Computed values

Ge dangling bond (backed by three O) after H addition, near the GeO2/Ge(001) interface, 3.6 Å into the a-GeO2 from interface 2
functional: HSE06
remark: one site in one model; a lower structure may be missing; not checked against measurements
H binding energy (positive if bound) relative to interstitial H 5.0 Å into amorphous GeO2, Fermi level at the VBM of Ge: 1.15 eV
H dissociation energy to an interstitial site 5.0 Å into a-GeO2, EF at the Ge CBM (positive if bound): 1.42 eV